Calculations on the (010) TiCu<sub>3</sub>O<sub>4</sub> surface (Cm) (4.4 Å film) with DFT-r2SCAN yield a mean density of states in a window of roughly ±0.2 eV centred on E<sub>F</sub> of 0.552 states/eV per atom. Calculations on the (001) SrNiGe<sub>2</sub> surface (Cmcm) (8.3 Å film) with DFT (LDA) yield a mean density of states in a window of roughly ±0.2 eV centred on E<sub>F</sub> of 0.657 states/eV per atom.